Simulation summary

Compound	System	Functional	Remark	Result
5-layer stack of BN in Ab Bc Ab Bc Ca stacking	registry given bottom first, anions in caps	optB86b-vdW	not checked against measurements	valence band maximum relative to the vacuum above -5.722 eV; conduction band minimum relative to the vacuum above -1.529 eV
a 6-layer stack of WSe2 in AbA BcB AbA BcB AbA BcB stacking	sites lettered from the bottom, anions in capitals	HSE06 on r²SCAN+rVV10 geometries	not checked against measurements	valence band maximum relative to the vacuum above (at Γ) -5.245 eV; share of the valence band maximum on layer 1 from the bottom 4 %; share of the valence band maximum on layer 2 from the bottom 18 %; share of the valence band maximum on layer 3 from the bottom 29 %; share of the valence band maximum on layer 4 from the bottom 31 %; share of the valence band maximum on layer 5 from the bottom 16 %
rhombohedral-stacked MoS2 bilayer in the AbA BcB configuration	biaxially strained by +4%, stacking written from the bottom layer up, anion sites capitalized	rev-vdW-DF2 with spin-orbit coupling	not checked against measurements	valence band maximum relative to the vacuum above (at Γ) -5.530 eV; share of the valence band maximum on layer 1 from the bottom 45 %; share of the valence band maximum on layer 2 from the bottom 55 %; conduction band minimum relative to the vacuum above (at K) -5.096 eV; share of the conduction band minimum on layer 1 from the bottom 100 %; share of the conduction band minimum on layer 2 from the bottom 0.00 %